Within phonons alone in r²SCAN, at 300 K, Y3AlBr3 (space group Pm-3m) is found to have a r2SCAN electron mean free path at 300 K of 15.1 nm.